compound & symmetry & system & functional & result & experimental value \\
\hline
Sn2GePb7 & Imm2 & - & r²SCAN & near-Fermi-level density of states (DOS, window half-width ≈ 0.2 eV) 0.209 states/eV per atom & - \\
HgPb & P-6m2 & - & LDA+SOC & near-Fermi-level density of states (DOS, window half-width ≈ 0.2 eV) 0.378 states/eV per atom & - \\
hexagonal close-packed Tc & - & at 10 GPa & GGA-PBE & near-Fermi-level density of states (DOS, window half-width ≈ 0.2 eV) 1.008 states/eV per atom; average band velocity magnitude at E_F 5.361 10⁵ m/s & - \\
NbCrN2 & P4/mmm & - & r²SCAN & near-Fermi-level density of states (DOS, window half-width ≈ 0.2 eV) 0.435 states/eV per atom; average band velocity magnitude at E_F 6.082 10⁵ m/s; spin polarization around the Fermi energy 12.44 %; maximum spin magnetic moment on a single atom 2.849 Bohr magnetons & - \\
Co3RuSi4 & R3 & - & DFT-LDA & near-Fermi-level density of states (DOS, window half-width ≈ 0.2 eV) 0.699 states/eV per atom; spin polarization around the Fermi energy -15.77 %; maximum spin magnetic moment on a single atom 0.133 Bohr magnetons & - \\
ZrTiN2 & R-3m & - & GGA-PBEsol & near-Fermi-level density of states (DOS, window half-width ≈ 0.2 eV) 0.388 states/eV per atom; average band velocity magnitude at E_F 6.795 10⁵ m/s; ΔE relative to P-6m2 -84.27 meV per atom & - \\
Ga2S2Se & P-3m1 & - & DFT-LDA & near-Fermi-level density of states (DOS, window half-width ≈ 0.2 eV) 0.458 states/eV per atom & - \\
HfWCGe & #160 & - & GGA-PBEsol & near-Fermi-level density of states (DOS, window half-width ≈ 0.2 eV) 0.382 states/eV per atom; average band velocity magnitude at E_F 4.325 10⁵ m/s & - \\
CaBe2Ge2-type SrPt2As2 & - & -1.6% biaxial strain in the (100) plane & GGA-PBEsol & near-Fermi-level density of states (DOS, window half-width ≈ 0.2 eV) 0.545 states/eV per atom; avg. in-plane stress (+ = tension) -2.312 GPa & - \\
Mn2CoAuSb2 & #160 & - & SCAN & near-Fermi-level density of states (DOS, window half-width ≈ 0.2 eV) 0.377 states/eV per atom; spin polarization around the Fermi energy 54.96 %; maximum spin magnetic moment on a single atom 4.104 Bohr magnetons & - \\
Ag2PdSn & #6 & -3% uniaxial strain along [001], other dimensions held & GGA-PBEsol & near-Fermi-level density of states (DOS, window half-width ≈ 0.2 eV) 0.340 states/eV per atom; strain energy per atom 8.804 meV per atom; applied uniaxial stress (σ > 0 for tension) -5.844 GPa & - \\
SrLaCuO4 & #107 & -1.5% biaxial strain in the (001) plane & GGA-PBEsol & near-Fermi-level density of states (DOS, window half-width ≈ 0.2 eV) 0.292 states/eV per atom; strain energy per atom 4.442 meV per atom; avg. in-plane stress (+ = tension) -3.249 GPa & - \\
TaGaAs & C2 & - & r²SCAN & near-Fermi-level density of states (DOS, window half-width ≈ 0.2 eV) 0.396 states/eV per atom & - \\
Cu3In3Sn2 & #99 & - & DFT-LDA & near-Fermi-level density of states (DOS, window half-width ≈ 0.2 eV) 0.410 states/eV per atom & - \\
AuGaS2 & #156 & - & r²SCAN+D3(BJ) & near-Fermi-level density of states (DOS, window half-width ≈ 0.2 eV) 0.494 states/eV per atom & - \\
ZrAg5Sn2 & #25 & - & r²SCAN & near-Fermi-level density of states (DOS, window half-width ≈ 0.2 eV) 0.423 states/eV per atom & - \\
Li5Sb & R32 & -0.8% biaxial strain in the (0001) plane & GGA-PBE & near-Fermi-level density of states (DOS, window half-width ≈ 0.2 eV) 0.397 states/eV per atom; strain energy per atom 0.517 meV per atom; avg. in-plane stress (+ = tension) -0.491 GPa & - \\
PbSiGe2 & #160 & +0.8% uniaxial strain along [0001] & LAK & near-Fermi-level density of states (DOS, window half-width ≈ 0.2 eV) 0.115 states/eV per atom & - \\
CoNiCu & Imm2 & +3% biaxial strain in the (100) plane & GGA-PBEsol & near-Fermi-level density of states (DOS, window half-width ≈ 0.2 eV) 1.206 states/eV per atom; average band velocity magnitude at E_F 2.292 10⁵ m/s; spin polarization around the Fermi energy -73.72 %; maximum spin magnetic moment on a single atom 1.689 Bohr magnetons; strain energy per atom 21.88 meV per atom; avg. in-plane stress (+ = tension) 10.61 GPa & - \\
L12 Pd3Fe & - & - & GGA-PBEsol & near-Fermi-level density of states (DOS, window half-width ≈ 0.2 eV) 0.923 states/eV per atom; average band velocity magnitude at E_F 2.734 10⁵ m/s; spin polarization around the Fermi energy -50.61 %; maximum spin magnetic moment on a single atom 3.249 Bohr magnetons; Drude plasma energy ħω_p averaged over directions 5.538 eV; product of resistivity and electron mean free path, averaged over directions 11.75 10⁻¹⁶ Ω m² & ordered moment 3 μB (for Fe, atomically ordered, neutron diffraction) \\
Fe4Ni & #69 & -2% biaxial strain in the (001) plane & GGA-PBEsol & near-Fermi-level density of states (DOS, window half-width ≈ 0.2 eV) 1.050 states/eV per atom; spin polarization around the Fermi energy 7.41 %; maximum spin magnetic moment on a single atom 2.251 Bohr magnetons; strain energy per atom 11.45 meV per atom; avg. in-plane stress (+ = tension) -8.607 GPa & - \\
Ga2NP & #156 & -1.5% biaxial strain in the (0001) plane & PBE+D4 & near-Fermi-level density of states (DOS, window half-width ≈ 0.2 eV) 0.088 states/eV per atom; strain energy per atom 5.261 meV per atom; avg. in-plane stress (+ = tension) -3.630 GPa & - \\
rock-salt AlP & Fm-3m & - & RPBE & near-Fermi-level density of states (DOS, window half-width ≈ 0.2 eV) 0.343 states/eV per atom; average band velocity magnitude at E_F 6.300 10⁵ m/s; arithmetic mean of the Voigt and Reuss shear moduli 51.23 GPa; Hill-averaged Young's modulus 131.0 GPa; second-order elastic constant C11 185.4 GPa; second-order elastic constant C12 55.40 GPa & - \\
CuZn4 & #12 & +3% uniaxial strain along [100], other dimensions held & AM05 & near-Fermi-level density of states (DOS, window half-width ≈ 0.2 eV) 0.185 states/eV per atom & - \\